Q: What does r²SCAN on HSE06 geometries give for Al on Ge's site next to Hf on Ge's site in α-quartz GeO2 (P3121) (charge 0, spin 1/2, about C1 symmetry, nucleus: Ge with 4 O at 1.73 to 1.75 Å, 3.62 Å from the atom with the most spin) (remark: HSE06, which gave the structure, may spread the hole too far)?
A: The Voronoi spin population of the atom is -0.003 electrons.

Task: estimate the optB88-vdW on rev-vdW-DF2 geometries result for an ordered monolayer of the thiol C8H18S (R-SH → RS* + ½ H2, R = octyl) on clean Nb(110) (5.21 molecules/nm², 2 per cell) (remark: this kind of calculation missed its lab check; such changes were mostly too negative; noisy by about 0.05 eV).
Answer: work function difference (coated minus uncoated) -2.29 eV

Task: estimate the rev-vdW-DF2 result for the band of the C-C stretch of CH bonded to two C (mixed with the bend of CH bonded to two C; 2 modes per cell) at the reacting site after the step Si-H* + Ir(acac)3 → Si-Ir(acac)2* + Hacac on H-saturated Si(100)-2×1 (two H per dimer, one on each Si) (1.2 nm² per periodic cell) (remark: not checked against measurements; the product may have lower forms).
Answer: surface-normal component of the infrared intensity per cell 3.4 km/mol

Q: What does r²SCAN on r²SCAN+rVV10 geometries give for a C atom (bonded to 3 H and C) of intact adsorbed (1,5-cyclooctadiene)(ethylcyclopentadienyl)iridium on (2×2) phase of fcc-site O on Ir(111) at 1/4 ML coverage (coverage 0.98 × 10¹⁴ cm⁻²)?
A: The initial-state Bader charge of C (no core hole) is -0.03 e.

Task: estimate the DFT-r2SCAN result for an In atom (neighbours O at 2.08, 2.11, 2.13, 2.13, 2.38 and 2.41 Å; nearest metal Ga at 3.05 Å) in a-InGaZnO (In:Ga:Zn = 2:3:1) (sample 5, generated by quenching, no defect introduced) (remark: not checked against measurements; a learned potential made the glass).
Answer: In 1s BE shift (initial state only) vs. mean In BE of the defect-free film 0.01 eV

Q: What does DFT-r2SCAN give for GaAs (space group F-43m) doped with 3.4×10²⁰ cm⁻³ P occupying 1.56% of the As sublattice (periodically doped with neutral impurities, r2SCAN cell parameters from before doping)?
A: The average linear lattice strain if the cell were allowed to relax is -0.063 % and the dopant lattice expansion coefficient β = (Δa/a)/N is -1.83 Å^3.

Task: estimate the r²SCAN+rVV10 result for the reaction Ca-O + H2 → Ca-H + H-O of one molecule with one Ca-O bond in vitreous CaMgSi₂O₆ (at one 2.33 Å bond picked as typical, with the attacked Ca bonded to 8 O, and the leaving O to 1 Si, 1 Mg and 2 Ca at angles of 84°, 91° and 140° to the bond, before the molecule comes) (remark: a learned potential made the glass).
Answer: attacked-Ca Bader charge 1.64 e and Bader charge q(O) of the leaving atom -1.61 e

Task: estimate the rev-vdW-DF2 result for an ordered monolayer of the alcohol C8H18O (R-OH → RO* + H*, R = octyl, H* on a surface anion) on clean GaN(101̄0) surface (2.43 molecules/nm², 2 per cell) (remark: not checked against measurements).
Answer: ΔE_rxn per molecule (vs uncoated surface + gas, negative if favourable) -2.93 eV and energy change per unit area on reaction of the gas with the uncoated surface (negative if energy is released) -7.1 eV/nm²

Q: What does DFT (LDA) give for a bilayer of PtSSe (Se-Pt-S from the bottom) on PtS2 in AbC BaC stacking (sites lettered from the bottom, anions in capitals, strained to a common lattice) (remark: not checked against measurements)?
A: The VBM relative to the vacuum level above is -6.254 eV and the EC − E_vac,top is -5.448 eV.

Task: estimate the rev-vdW-DF2//r²SCAN+rVV10 result for the ligand transfer F* + Hhfac → hfac* + HF, which hands hfac to the added Hf atom (originally bonded to 6 F) on HfF₄(100) with a single extra HfF₄ formula unit (1.52 nm² slab cell) (remark: not checked against measurements).
Answer: E(most strongly bound state found) − E(separated reactants) -1.00 eV

Task: estimate the PBEsol ΔSCF on HSE06 geometries result for an O atom (bonded to 2 Si at 1.60 to 1.71 Å with an angle of 128°; 2.2 Å from the defect's centre; 4.1 Å into the amorphous SiO2 from the interface at the Si face (0001) of 4H-SiC) at interstitial H (charge -1; 2.1 Å into the amorphous SiO2 from the interface at the Si face (0001) of 4H-SiC) in a stack of 4H-SiC with a nitrided SiO₂ dielectric on its polar faces (remark: atoms' shifts narrowly missed their lab check; one small model of the interface).
Answer: O 1s CLS vs. the same atom with the defect absent -1.86 eV, initial-state contribution to the O 1s core-level shift relative to the same atom without the defect -1.80 eV and final-state relaxation contribution to the O 1s BE shift vs. the same atom with no defect -0.06 eV

Task: estimate the DFT-HSE06 result for Al on Zn's site next to interstitial H in zinc-blende ZnS (F-43m) (in its lowest form at each charge) (remark: not checked against measurements).
Answer: algebraically smallest eigenvalue of Pij, the elastic dipole tensor, in the 0 charge state (positive if the crystal expands) -1.9 eV, P2 (q = 0), elastic dipole tensor eigenvalue with P1 ≤ P2 ≤ P3 (positive for expansion) 1.4 eV and maximum eigenvalue of the elastic dipole tensor Pij for q = 0 (positive = expansive) 1.4 eV

Q: What does DFT-r2SCAN give for the (Mg(Ga) + O(As)) complex in zinc-blende GaAs (charge state -2) (remark: such values missed their lab check; one k-point can split like atoms by about 0.3 eV)?
A: The initial-state ΔBE(As 3d) vs. defect-free crystal (single atom at r = 3.0 Å from defect center) is -0.89 eV, the initial-state chemical shift of the As 3d binding energy with respect to the defect-free host, averaged over 2 atoms located 3.5 Å from the center of the defect is -0.91 eV, the initial-state chemical shift of the As 3d binding energy with respect to the defect-free host, averaged over 2 atoms located 3.8 Å from the center of the defect is -0.44 eV, the initial-state chemical shift of the As 3d binding energy with respect to the defect-free host, averaged over 2 atoms located 3.9 Å from the center of the defect is -0.32 eV, the arsenic 3d initial-state chemical shift in binding energy, referenced to the perfect lattice and averaged over the 2 atoms in the lower-valued of 2 distinct sets lying 4.5 Å from the centre of the defect is -0.72 eV and the average initial-state As 3d core-level shift (CLS, binding-energy scale) from pristine bulk for 2 atoms in the shell 4.5 Å from the defect center, higher in value of the shell's 2 environments is -0.31 eV.

Task: estimate the r²SCAN+rVV10 result for the reaction Si-O + HCl → Si-Cl + H-O of one molecule with one Si-O bond in vitreous Al₂SiO₅ (at the TS for cleavage of one typical Si–O bond (length 1.61 Å, Si–O–Si angle 144°, Si center bound to 4 O, departing O to 2 Si)) (remark: a learned potential made the glass; other bonds change too).
Answer: distance between the attacked Si and the leaving O 2.44 Å, distance from the molecule-derived Cl to the attacked Si site 2.12 Å, distance of the transferred hydrogen atom from the molecule's chlorine atom 2.28 Å and distance between the leaving O and the transferred H 0.98 Å

Q: What does DFT-PBEsol give for polar orthorhombic HfO₂ doped with 3.12% Ca (cation-site basis) with both compensating (1.56%) and uncompensated (3.12%) vacancies on the O sites (zero external stress, single Hf₃₁CaO₆₁ SQS cell, concerted ferroelectric switching by O migration across the cation layers via Pbcm) (remark: not checked against measurements)?
A: The ferroelectric switching barrier is 159.8 meV per formula unit, the energy of the polarization-reversed state with respect to the starting state, for a fixed dopant arrangement is 13.4 meV per formula unit and the spontaneous polarisation along c, taken as half the switched charge is 66.1 μC/cm2.

Q: What does DD-PBE0 on HSE06 geometries give for the (Mg(Al) + Va(N)) complex in 2H-AlN (charge -1, spin 1/2, about Cs symmetry, nucleus: N with 4 Al at 1.88 to 1.90 Å, 1.9 Å from the atom with the most spin)?
A: The ¹⁴N isotropic hyperfine coupling constant is 25.5 MHz, the ¹⁴N anisotropic hyperfine constant b (A∥ = a + 2b) is 2.34 MHz, the CQ(¹⁴N) is -0.07 MHz and the Voronoi spin population of the atom is 0.053 electrons.

Task: estimate the PBEsol on HSE06 geometries result for the (N(O) + Ti(Hf)) complex in tetragonal HfSiO₄ (I4₁/amd, no. 141) (charge 0, spin 1/2, about Cs symmetry, nucleus: N with 1 Si at 1.73 Å, 1 Ti at 2.06 Å and 1 Hf at 2.31 Å, part of the defect and with the most spin).
Answer: ¹⁴N isotropic hyperfine coupling constant 18.9 MHz, ¹⁴N anisotropic hyperfine constant b (A∥ = a + 2b) 34.6 MHz, CQ(¹⁴N) 5.21 MHz and Voronoi spin population of the atom 0.783 electrons

Q: What does DD-r²SCAN give for the Mg(In) defect in c-In₂O₃ (In site with O coordination number 6 and average bond distance 2.19 Å, supercell moment 1 μB for charge 0, 0 μB for charge -1, metastable atomic arrangement for charge -1) (remark: the same atoms are lower as another defect; such values missed their lab check)?
A: The effective phonon frequency ħΩ for charge state 0 in the 0/-1 configuration coordinate diagram is 29 meV, the ΔE_rel at q = -1, initial geometry q = 0 is 1.46 eV, the Huang–Rhys factor in charge state -1, starting from the geometry of charge state 0 is 36, the effective phonon frequency ħΩ for charge state -1 in the 0/-1 configuration coordinate diagram is 38 meV and the full width at half maximum of the emission band at 0 K for electron capture at charge 0 is 0.55 eV.

Q: What does RPBE give for a Mg monomer on Hf(0001) (remark: the same calculation in r2SCAN+rVV10 missed its lab check on barriers; the slab's magnetism may be an artefact)?
A: The adatom migration barrier for hopping in the most favorable direction is 0.094 eV.

Task: estimate the LAK on r²SCAN geometries result for a Zn atom (bonded to 3 O at 1.83 to 2.10 Å) in a-InGaZnO (In:Ga:Zn = 1:3:6) (sample 8, generated by quenching, no defect introduced) (remark: such values missed their lab check; a learned potential made the glass; the sign means little, as η is near 1).
Answer: ⁶⁷Zn NMR quadrupolar coupling parameter C_Q 50.1 MHz

Task: estimate the harmonic transition-state theory on r²SCAN+rVV10//rev-vdW-DF2 result for RhCl(PF₃)₂* dissociation into RhCl(PF₃)* and PF₃* on Cl-precovered Rh(211) (5.6 Cl/nm²) (slab cell with a surface area of 1.78 nm²) (remark: the same calculation in rev-vdW-DF2 missed its lab check on clean surfaces' barriers; the slab's lower magnetic state isn't used; may be too fast, as any rise to the separated fragments isn't counted).
Answer: log10 of the reactive uptake coefficient at 300 °C, excluding site blocking by the layer 0.0

Q: What does DD-r²SCAN give for the (In(Hf) + Lu(Hf)) complex in monoclinic HfO₂ (P2₁/c, no. 14) (total magnetic moment 1 μB for q = -1 and 0 μB for q = -2, metastable configuration at q = -2) (remark: one charge is never the lowest (negative U); the pair isn't bound at some charges; the host also self-traps holes; from an extrapolated curve; such barriers missed their lab check, and real ones can be far lower)?
A: The classical hole capture barrier at charge -2 from the configuration coordinate diagram is 0.02 eV and the Marcus hole-capture barrier, q = -2 is 0.01 eV.

Q: What does PBEsol on r²SCAN geometries give for one impact of a neutral 25 eV Cl atom on bare Mo(110) (incident along the normal, aimed at a point 0.1 Å from the highest Mo atom, on a line that passes 0.10 Å from Mo at the top and 1.47 Å from Mo 2.1 Å below the top, slab at 0 K, at the moment of the greatest force on the projectile) (remark: not checked against measurements; one trajectory, not a mean)?
A: The E_pot relative to the resting slab plus the isolated projectile is 17.59 eV.

Task: estimate the r²SCAN ΔSCF result for an O atom (bonded to 2 Zr at 2.02 to 2.20 Å and 1 W at 2.09 Å; 2.4 Å from the defect's centre; 1.8 Å into the orthorhombic Hf0.5Zr0.5O2 from the electrode's outer plane that the polarization points towards) at F on O's site (2.4 Å into the orthorhombic Hf0.5Zr0.5O2 from the electrode's outer plane that the polarization points towards) in a stack of orthorhombic Hf0.5Zr0.5O2 between W(001) electrodes with 6.0 more O per nm² (remark: atoms' shifts narrowly missed their lab check; one small model of the interface; the stack has a lower, rebuilt form; the shift's zero is unsure by a few tenths of an eV).
Answer: O 1s core-level shift from the average 3–5.5 Å-from-metal line of undefected orthorhombic Hf₀.₅Zr₀.₅O₂ -0.42 eV